## CaSe2O5 (calcium diselenite) (space group Pbca, orthorhombic)
DFT (r2SCAN) results
mean electron effective mass: 1.80 electron masses

## Y4Mo4O11 (space group Pbam)
r2SCAN+U results
mean electron effective mass: 4.30 electron masses

## KHgS3C3N3 (space group P21/m, monoclinic)
DFT (r2SCAN) results
mean electron effective mass: 1.20 electron masses

## MgSnF6 (magnesium hexafluorostannate) (space group R-3, rhombohedral)
DFT (r2SCAN) results
mean electron effective mass: 0.68 electron masses

## YbK6Br8 (space group Fm-3m, cubic)
r2SCAN+rVV10 results
mean electron effective mass: 0.40 electron masses

## Sn3TeSeS (space group P21/m)
r2SCAN+rVV10 results
mean electron effective mass: 0.19 electron masses

## Rb2HfP2O8 (space group P-3, trigonal)
DFT (r2SCAN) results
mean electron effective mass: 0.62 electron masses

## C14H17ClO3S (space group P21, monoclinic)
r2SCAN+rVV10 results
mean electron effective mass: 22.00 electron masses